{"compound": "subsurface interstitial B under the Mo(111) surface", "system": "1.9 B atoms/nm², most stable site up to 2.15 Å deep", "method": "rev-vdW-DF2", "remark": "this method missed its lab check on pure metals; a host atom moved far off its site", "E_abs(B) vs. BH3(g) − 3/2 H2(g) (exothermic if < 0) [eV]": -0.31, "ΔE relative to on-surface B [eV]": 0.83}
{"compound": "Ti(0001) with subsurface interstitial Cl", "system": "1.9 Cl atoms/nm², most stable site 2.15 to 4.3 Å deep", "method": "BEEF-vdW on rescaled rev-vdW-DF2 geometries", "remark": "the same calculation in rev-vdW-DF2 missed its lab check on pure metals; magnetic, but relaxed without spin", "absorption energy of chlorine with respect to gaseous HCl minus half a molecule of H2 (negative values are exothermic) [eV]": 0.29, "ΔE relative to on-surface Cl [eV]": 3.01}
{"compound": "C at a subsurface interstitial site of the N-terminated ε-phase TaN(10-11) surface", "system": "1.2 C atoms/nm², most stable site up to 2.15 Å deep", "method": "r2SCAN+rVV10 on rescaled rev-vdW-DF2 geometries", "remark": "the same calculation in rev-vdW-DF2 missed its lab check on pure metals; a host atom moved far off its site; metastable, as a structure with a displaced host atom lies lower", "absorption energy E_abs (C from gaseous CH4 minus 2 H2, negative values exothermic) [eV]": 2.62, "ΔE relative to on-surface C [eV]": 0.72}
{"compound": "carbon interstitial in the subsurface region of Al3Ti(110) (Al-terminated)", "system": "1.4 C atoms/nm², most stable site 2.15 to 5 Å deep", "method": "rev-vdW-DF2", "remark": "this method missed its lab check on pure metals", "absorption energy E_abs (C from gaseous CH4 minus 2 H2, negative values exothermic) [eV]": 1.36, "ΔE relative to on-surface C [eV]": -0.80}